{"compound": "amorphous In-Ga oxide (In:Ga = 3:1)", "system": "In atom (with a share of the trapped electrons; neighbours O at 2.13, 2.20, 2.22 and 2.37 Å; nearest metal In at 2.88 Å; 4.44 Å from the defect) at interstitial H (charge -1; as a hydroxyl; nearest metals In at 2.5 Å, Ga at 2.7 Å, In at 2.8 Å, In at 2.8 Å and In at 3.1 Å)", "method": "LAK ΔSCF on r2SCAN geometries", "remark": "not checked against measurements; a learned potential made the glass; metals trap two of the electrons, and in HSE06 such forms are almost never as stable as charge +1; without the cell's charged background, about 0.2 eV higher per unit of positive charge", "core-level In 3d binding-energy shift (relative to its element's mean in the defect-free film) [eV]": -0.61}
{"compound": "zinc-blende indium(III) phosphide", "system": "Ta_In, charge +2, atom: In with 4 P at 2.54 to 2.66 Å, 4.2 Å from the defect", "method": "PBEsol ΔSCF on r2SCAN geometries", "remark": "such values missed their lab check, which had only other elements; one k-point can split like atoms by about 0.3 eV", "core-level In 3d binding-energy shift (relative to the perfect crystal) [eV]": 0.49}
{"compound": "a-InZnO (In:Zn = 2:1)", "system": "In atom (neighbours O at 2.15, 2.19, 2.20 and 2.20 Å; H at 1.74 Å; nearest metal Zn at 3.08 Å; 1.74 Å from the defect) at an O vacancy with one H 3.7 Å away (charge -1; as H on metal; the missing O was bonded to 1 In and 2 Zn; the metals nearest to the vacant site are Zn at 1.7 Å, In at 1.8 Å, Zn at 1.8 Å, Zn at 3.0 Å and In at 3.4 Å)", "method": "HSE06 ΔSCF on r2SCAN geometries", "remark": "not checked against measurements; a learned potential made the glass; it may ionize in a larger cell; metals trap two of the electrons, and in HSE06 such forms are almost never as stable as charge +1; without the cell's charged background, about 0.2 eV higher per unit of positive charge", "core-level In 3d binding-energy shift (relative to its element's mean in the defect-free film) [eV]": 0.03}
{"compound": "a-InZnO (In:Zn = 5:1)", "system": "In atom (neighbours O at 2.02, 2.05, 2.11, 2.22 and 2.23 Å; nearest metal In at 3.26 Å; 2.85 Å from the defect) at interstitial H (charge +1; as a hydroxyl; nearest metals In at 2.6 Å, In at 2.8 Å, In at 2.9 Å, In at 2.9 Å and In at 3.1 Å)", "method": "r2SCAN ΔSCF", "remark": "not checked against measurements; a learned potential made the glass; without the cell's charged background, about 0.2 eV higher per unit of positive charge", "core-level In 3d binding-energy shift (relative to its element's mean in the defect-free film) [eV]": 0.29}
{"compound": "amorphous In-Ga oxide (In:Ga = 1:5)", "system": "In atom (with a share of the trapped electrons; neighbours O at 2.11, 2.18, 2.22 and 2.47 Å; nearest metal Ga at 2.68 Å; 3.66 Å from the defect) at interstitial H (charge -1; as a hydroxyl; nearest metals Ga at 2.2 Å, Ga at 2.3 Å, Ga at 2.3 Å, Ga at 2.6 Å and Ga at 2.7 Å)", "method": "HSE06 ΔSCF on r2SCAN geometries", "remark": "not checked against measurements; a learned potential made the glass; metals trap two of the electrons, and in HSE06 such forms are almost never as stable as charge +1; includes a lasting rearrangement of the glass; without the cell's charged background, about 0.2 eV higher per unit of positive charge", "core-level In 3d binding-energy shift (relative to its element's mean in the defect-free film) [eV]": -0.42}
{"compound": "amorphous oxide with a metal composition of In:Ga:Zn = 3:2:1", "system": "In atom (with a share of the trapped electrons; neighbours O at 2.08, 2.13 and 2.18 Å; nearest metal In at 2.92 Å; 1.67 Å from the defect) at an O vacancy (charge 0; the missing O was bonded to 4 In; nearest metals In at 1.7 Å, In at 2.1 Å, In at 2.1 Å, In at 2.3 Å and Ga at 3.3 Å)", "method": "LAK ΔSCF on r2SCAN geometries", "remark": "not checked against measurements; a learned potential made the glass", "core-level In 3d binding-energy shift (relative to its element's mean in the defect-free film) [eV]": -0.35}
{"compound": "a-HfO2 on a-InGa3Zn2O8", "system": "In atom (bonded to 6 O at 2.09 to 2.41 Å; 3.0 Å from the defect's centre; 2.0 Å into the amorphous InGa3Zn2O8 from the interface) at a Ga vacancy with added H (charge -2; 3.0 Å into the amorphous InGa3Zn2O8 from the interface) in a stack", "method": "PBEsol ΔSCF on HSE06 geometries", "remark": "atoms' shifts narrowly missed their lab check; one small model of the interface; includes a wider rearrangement of the stack; an unsure alignment", "core-level In 3d binding-energy shift (relative to the mean line inside the amorphous InGa3Zn2O8 without the defect) [eV]": -0.39, "initial-state part of the In 3d shift (relative to the mean line inside the amorphous InGa3Zn2O8 without the defect) [eV]": -0.30, "final-state (screening) part of the In 3d shift (relative to the mean line inside the amorphous InGa3Zn2O8 without the defect) [eV]": -0.09}